optB88-vdW//r²SCAN+rVV10 predicts that dimethylbis(methylcyclopentadienyl)hafnium adsorbed on a full inhibitor layer of bis(dimethylamino)dimethylsilane (bound by SiMe2(NMe2)2 + H* → SiC4H12N* + C2H7N; 2.1 per nm²), less one molecule per cell, on amorphous SiO2 with 4.1 OH/nm² (A = 1.45 nm² per cell) (remark: not checked against measurements; one patch of a glass that a learned potential made; the reference layer relaxed to a lower form; the slab has a lower form) has a molecular adsorption energy (negative if bound) of -1.23 eV.